DFT results

## amorphous In-Ga-Zn oxide (In:Ga:Zn = 5:1:6), O atom (bonded to 1 Ga and 3 Zn; 3.06 Å from the defect) at an O vacancy with one H 2.7 Å away (charge -1; as H on metal; the missing O was bonded to 1 In, 1 Ga and 1 Zn; the metals nearest to the vacant site are Ga at 1.6 Å, Zn at 1.7 Å, In at 2.3 Å, Zn at 3.2 Å and Zn at 3.7 Å)
r²SCAN results
remark: such values missed their lab check; a learned potential made the glass; it may ionize in a larger cell; metals trap two of the electrons, and in HSE06 such forms are almost never as stable as charge +1
C_Q (e²qQ/h) of ¹⁷O: -1.77 MHz
EFG asymmetry parameter η: 0.71

## indium zinc oxide (amorphous, 1 In per 2 Zn), O atom (bonded to 1 In and 3 Zn; 3.40 Å from the defect) at an O vacancy with one H 2.6 Å away (charge -1; as H on metal; the missing O was bonded to 2 In and 1 Zn; the metals nearest to the vacant site are Zn at 1.7 Å, In at 1.7 Å, In at 1.9 Å, In at 3.2 Å and Zn at 3.7 Å)
HSE06 on r2SCAN geometries results
remark: such values missed their lab check; a learned potential made the glass; metals trap two of the electrons, and in HSE06 such forms are almost never as stable as charge +1; the sign means little, as η is near 1
C_Q (e²qQ/h) of ¹⁷O: 2.72 MHz

## In-Ga-Zn oxide (amorphous, 1:2:1 metal atomic ratio), O atom (bonded to 1 In, 1 Ga and 2 Zn; 3.27 Å from the defect) at interstitial H (charge +1; as a hydroxyl; nearest metals Ga at 2.5 Å, Ga at 2.5 Å, Zn at 2.9 Å, In at 3.0 Å and In at 4.0 Å)
HSE06 on r2SCAN geometries results
remark: such values missed their lab check; a learned potential made the glass; includes a lasting rearrangement of the glass
C_Q (e²qQ/h) of ¹⁷O: 1.34 MHz

## amorphous InGaZnO4 (cooled at 3 K/ps), O atom (bonded to 1 In and 2 Ga; 3.35 Å from the defect) at an O vacancy (charge +2; the missing O was bonded to 1 In, 1 Ga and 1 Zn; nearest metals In at 2.1 Å, Ga at 2.4 Å, Zn at 2.7 Å, Ga at 3.6 Å and Ga at 3.7 Å)
HSE06 on r2SCAN geometries results
remark: such values missed their lab check; a learned potential made the glass; includes a lasting rearrangement of the glass
C_Q (e²qQ/h) of ¹⁷O: 4.81 MHz

## amorphous In-Ga-Zn oxide (In:Ga:Zn = 5:1:3), O atom (bonded to 3 In and 1 Zn; 3.57 Å from the defect) at interstitial H (charge -1; as H on metal; nearest metals In at 1.8 Å, In at 1.9 Å, Zn at 2.8 Å, Ga at 2.9 Å and Zn at 3.2 Å)
r²SCAN results
remark: such values missed their lab check; a learned potential made the glass; usually not the lowest form at this charge
C_Q (e²qQ/h) of ¹⁷O: 1.28 MHz
EFG asymmetry parameter η: 0.53

## amorphous In-Zn oxide (In:Zn = 1:5), O atom (of a hydroxyl; neighbours Zn at 2.03 Å (which has 4 O), In at 2.24 Å (6 O), In at 2.26 Å (5 O); H at 1.011 Å; 1.01 Å from the defect) at interstitial H (charge +1; as a hydroxyl; nearest metals Zn at 2.3 Å, Zn at 2.4 Å, In at 2.5 Å, In at 2.7 Å and Zn at 2.9 Å)
r²SCAN results
remark: such values missed their lab check; a learned potential made the glass
C_Q (e²qQ/h) of ¹⁷O: -3.63 MHz
EFG asymmetry parameter η: 0.25

## amorphous In-Ga-Zn oxide (In:Ga:Zn = 1:4:1), O atom (bonded to 3 Ga; 3.51 Å from the defect) at interstitial H (charge -1; as a hydroxyl; nearest metals Ga at 2.3 Å, Ga at 2.4 Å, Ga at 2.6 Å, Ga at 2.7 Å and Ga at 2.8 Å)
r²SCAN results
remark: such values missed their lab check; a learned potential made the glass; metals trap two of the electrons, and in HSE06 such forms are almost never as stable as charge +1; includes a lasting rearrangement of the glass
C_Q (e²qQ/h) of ¹⁷O: 3.53 MHz
EFG asymmetry parameter η: 0.54

## In-Ga-Zn oxide (amorphous, 1:1:2 metal atomic ratio), O atom (neighbours Zn at 1.83 Å (which has 3 O), Ga at 1.86 Å (4 O), Ga at 1.91 Å (4 O); 3.4 Å from the defect) at an O vacancy (charge +2; the missing O was bonded to 2 In and 2 Zn; nearest metals Zn at 1.8 Å, In at 2.3 Å, In at 2.3 Å, Zn at 2.8 Å and Ga at 3.3 Å)
HSE06 on r2SCAN geometries results
remark: such values missed their lab check; a learned potential made the glass
C_Q (e²qQ/h) of ¹⁷O: 3.17 MHz
EFG asymmetry parameter η: 0.42